Simulation summary

formula & symmetry & system & functional & result \\
\hline
Nb$_2$W$_2$Se$_5$Te$_3$ & P3m1, #156 & neutral vacancy on the Te sublattice (site 3 of 3), 36-atom simulation cell, with respect to the elemental phases & rev-vdW-DF2 & formation energy E$_f$ 2.8 eV \\
(0001) covellite copper monosulfide surface & P6$_3$/mmc, #194 & film thickness 22.0 Å & BLYP & N(E) within ~0.2 eV of E$_F$ 0.282 states/eV per atom \\